Calculations on trigonal GeSe2 [P-3m1] with PBE+D2 yield a DOS near EF (about ±0.2 eV) of 0.286 states/eV per atom and a mean carrier speed at the Fermi energy of 3.322 10⁵ m/s. With PBE, we obtain for orthorhombic NbW2MoC4 [Pmm2] (at the lattice parameters of CrW2NbC4) a DOS near EF (about ±0.2 eV) of 0.355 states/eV per atom. Calculations on trigonal NbRuN2 [P3m1] (pressurized to 9 GPa) with SCAN yield a DOS near EF (about ±0.2 eV) of 0.365 states/eV per atom and a mean carrier speed at the Fermi energy of 5.701 10⁵ m/s. Calculations on tetragonal VTaSe5 [I4mm] (pressurized to 1.5 GPa) with PBEsol yield a DOS near EF (about ±0.2 eV) of 0.640 states/eV per atom and a largest single-site spin moment (m_max) of 0.000 μ_B. Calculations on orthorhombic AlNi [Pnma] with LDA yield a DOS near EF (about ±0.2 eV) of 0.371 states/eV per atom. With revPBE, we obtain for hexagonal NbVC2 [P-6m2] (-3% (0001) biaxial strain, out-of-plane dimension fixed) a DOS near EF (about ±0.2 eV) of 0.553 states/eV per atom, a mean carrier speed at the Fermi energy of 3.707 10⁵ m/s, an energy relative to the unstrained structure of 40.46 meV per atom and a mean in-plane stress σ∥ (positive = tensile) of -22.37 GPa. With rev-vdW-DF2, we obtain for tetragonal SnCa2PCl3 [P4/mmm] (at the lattice parameters of Ca2SnPBr3) (remark: doubtful: the k-mesh, or the interpolation on it, may be too coarse) a DOS near EF (about ±0.2 eV) of 0.111 states/eV per atom. With LDA, we obtain for MgZn5Sb4 [P-42m] (at 4.5 GPa) (remark: doubtful) a DOS near EF (about ±0.2 eV) of 0.176 states/eV per atom. Calculations on cubic CdAg2Li [Fm-3m] (at the lattice parameters of MgAg2Cd) with r2SCAN yield a DOS near EF (about ±0.2 eV) of 0.296 states/eV per atom and a mean carrier speed at the Fermi energy of 12.13 10⁵ m/s. With PBEsol, we obtain for orthorhombic NbTi2HfSi4 [Pmmm] (biaxially strained by +2.4% in the (001) plane) a DOS near EF (about ±0.2 eV) of 0.595 states/eV per atom. With LDA, we obtain for TaNbC2 [P4/mmm] (on the lattice of TaNbN2) a DOS near EF (about ±0.2 eV) of 0.327 states/eV per atom. With BLYP, we obtain for tetragonal ordered Hf0.25Ti0.75 [P4/mmm] (+6.75% [110]/[001] shear strain) a DOS near EF (about ±0.2 eV) of 1.847 states/eV per atom, an energy relative to the unstrained structure of 13.33 meV per atom and a stress in shear of 3.268 GPa. With RPBE, we obtain for half-Heusler BiPtLu (remark: doubtful) a DOS near EF (about ±0.2 eV) of 0.096 states/eV per atom. Calculations on tetragonal Ag3Ca [I4/mmm] with r2SCAN yield a DOS near EF (about ±0.2 eV) of 0.374 states/eV per atom and a mean carrier speed at the Fermi energy of 9.190 10⁵ m/s. Calculations on Ag3CuIn4 [Pmm2] (-0.75% biaxial strain in the (001) plane) with LDA yield a DOS near EF (about ±0.2 eV) of 0.352 states/eV per atom. Calculations on tetragonal Cu3NiW2Ti2 [I4mm] with vdW-DF yield a DOS near EF (about ±0.2 eV) of 1.133 states/eV per atom. With LDA, we obtain for trigonal Ge2SbGaTe5 [P3m1] a DOS near EF (about ±0.2 eV) of 0.297 states/eV per atom. With LDA, we obtain for orthorhombic Zn2PdRu [Pmm2] (+1% (010) biaxial strain, out-of-plane dimension fixed) a DOS near EF (about ±0.2 eV) of 0.733 states/eV per atom, a mean carrier speed at the Fermi energy of 3.560 10⁵ m/s, an energy relative to the unstrained structure of 3.186 meV per atom and a mean in-plane stress σ∥ (positive = tensile) of 4.016 GPa. Calculations on rhombohedral LaCeH4 [R-3m] with PBEsol yield a DOS near EF (about ±0.2 eV) of 1.308 states/eV per atom, a spin polarization around the Fermi energy of 70.20 % and a largest single-site spin moment (m_max) of 0.723 μ_B. With r2SCAN, we obtain for monoclinic NiPdPt2Si4 [Pm] a DOS near EF (about ±0.2 eV) of 0.282 states/eV per atom. Calculations on rhombohedral V2TiSi2C5 [R3m] (at the lattice parameters of TiMo2Si2C5) with MS2 yield a DOS near EF (about ±0.2 eV) of 0.364 states/eV per atom, a spin polarization around the Fermi energy of 37.17 % and a largest single-site spin moment (m_max) of 0.298 μ_B. Calculations on orthorhombic CsB2C6 [Amm2] (ε_[010] = +0.8%, uniaxial) with WC (remark: doubtful: the k-mesh, or the interpolation on it, may be too coarse) yield a DOS near EF (about ±0.2 eV) of 0.235 states/eV per atom. With PBE+rVV10L, we obtain for rhombohedral In2NSe [R-3m] a DOS near EF (about ±0.2 eV) of 0.249 states/eV per atom and a mean carrier speed at the Fermi energy of 9.352 10⁵ m/s. With PBEsol, we obtain for rhombohedral Nb4ZrC2N3 [R-3m] a DOS near EF (about ±0.2 eV) of 0.421 states/eV per atom.